Crystal  Space group  Case  Theory  Remark  Electronic density of states near the Fermi level (within about 0.4 eV) [states/eV per atom]
VHf2CN2  P3m1, No. 156  Zr-on-Hf substitution (Zr(Hf)) (next to 6 N), on 1 of 8 sublattice sites  r²SCAN  doubtful: the cells may differ in a second way, such as a distortion that only some of them made, so their differences needn't come from the stated change  0.359
Pb2IrNaO6  R3, No. 146  neutral antisite Pb on the Na sublattice (Pb(Na)), 40 atoms/cell  r²SCAN  -  0.358